{"formula": "ordered Ca0.5Ba0.5TiO3", "sg": "P4/mmm", "xc": "MACE-MPA-0 (machine-learned potential)", "V/N [A^3/atom]": 12}
{"formula": "ordered Sr0.5Ca0.5CuO2", "sg": "P4/mmm", "case": "(110) plane strained biaxially by -2%", "xc": "AM05", "V/N [A^3/atom]": 12}
{"formula": "RuCoBr6", "sg": "P-31m", "xc": "PBE+D3(BJ)", "V/N [A^3/atom]": 26}
{"formula": "ordered W0.5Mo0.5Se2", "sg": "P21/m", "xc": "PBE+D3(BJ)", "E_f [eV atom⁻¹]": -0.5}